{"compound": "CaPuO2I", "space_group": "P21/m", "method": "r2SCAN+U", "formation energy [eV per atom]": -2.97}
{"compound": "Li2CaTa2O7", "space_group": "#139", "method": "r2SCAN", "formation energy [eV per atom]": -3.02}